DFT (PBEsol) run on Mg2GeO2Se2 [Cm] finished: average Se-site bond length (first coordination sphere) = 2.336 Å
DFT (PBEsol) run on Pb3GeSi6 [R3m] finished: calculated density = 5.586 g/cm^3, mean distance to the closest neighbouring atom = 2.469 Å, lattice parameter a = 4.145 Å, c = 51.72 Å, average of the 4 shortest interatomic distances from the Pb site = 2.638 Å
DFT (PBEsol) run on La2PdCoSi4 [Amm2] finished: calculated density = 6.282 g/cm^3, mean distance to the closest neighbouring atom = 2.520 Å, lattice parameter a = 6.515 Å, b lattice parameter = 3.927 Å, c = 11.48 Å, average of the 6 shortest interatomic distances from the Co site = 2.338 Å
GFN1-xTB (tight binding) run on Pb4SSe3 [I4/mmm], +1.5% uniaxial strain along [001] finished: V/N = 25.6 Å^3/atom